DFT-r2SCAN run on LaPdAl (P-62m) finished: 3p-projected electron count per Al site in the occupied bands = 2.1, DOS-weighted average of E − EF over occupied Al 3p states = -2.30 eV
DFT-r2SCAN run on Sc3IrPd2Al3 (P-62m, No. 189) finished: 3p-projected electron count per Al site in the occupied bands = 2.4, DOS-weighted average of E − EF over occupied Al 3p states = -3.12 eV
DFT-r2SCAN run on Sc3RuSi3 (C2/m) finished: 3d-projected electron count per Sc site in the occupied bands = 1.9, DOS-weighted average of E − EF over occupied Sc 3d states = -1.82 eV, 4d-projected electron count per Ru site in the occupied bands = 7.6, DOS-weighted average of E − EF over occupied Ru 4d states = -2.70 eV, 3p-projected electron count per Si site in the occupied bands = 3.1, DOS-weighted average of E − EF over occupied Si 3p states = -3.18 eV
DFT-r2SCAN run on Nb2PdPt6 (C2/m, No. 12) finished: 4d-projected electron count per Nb site in the occupied bands = 4.1, DOS-weighted average of E − EF over occupied Nb 4d states = -3.55 eV, 4d-projected electron count per Pd site in the occupied bands = 9.2, DOS-weighted average of E − EF over occupied Pd 4d states = -3.76 eV, 5d-projected electron count per Pt site in the occupied bands = 8.9, DOS-weighted average of E − EF over occupied Pt 5d states = -3.73 eV
r2SCAN+rVV10 run on Rb3La2NpSe6 (C2/m, No. 12) finished: 5f-projected electron count per Np site in the occupied bands = 4.2, band center ε_5f − E_VBM of occupied Np states = -0.33 eV, 4p-projected electron count per Se site in the occupied bands = 4.8, band center ε_4p − E_VBM of occupied Se states = -2.29 eV
r2SCAN+rVV10 run on YSb3Te6 (P2_1/m, No. 11) finished: 4d-projected electron count per Y site in the occupied bands = 1.9, 5s-projected electron count per Sb site in the occupied bands = 1.9, band center ε_5s − E_VBM of occupied Sb states = -9.17 eV, 5p-projected electron count per Sb site in the occupied bands = 2.7, 5s-projected electron count per Te site in the occupied bands = 1.8, band center ε_5s − E_VBM of occupied Te states = -11.27 eV
DFT-r2SCAN run on CaY2Pd (Cmcm, No. 63) finished: 4d-projected electron count per Y site in the occupied bands = 2.1, DOS-weighted average of E − EF over occupied Y 4d states = -1.35 eV, 4d-projected electron count per Pd site in the occupied bands = 9.3, DOS-weighted average of E − EF over occupied Pd 4d states = -3.48 eV
r2SCAN+rVV10 run on CsTlSiTeSe2 (C2/m, No. 12) finished: 5s-projected electron count per Te site in the occupied bands = 1.8, band center ε_5s − E_VBM of occupied Te states = -10.47 eV, 5p-projected electron count per Te site in the occupied bands = 4.4, band center ε_5p − E_VBM of occupied Te states = -2.02 eV, 4p-projected electron count per Se site in the occupied bands = 4.7, band center ε_4p − E_VBM of occupied Se states = -1.76 eV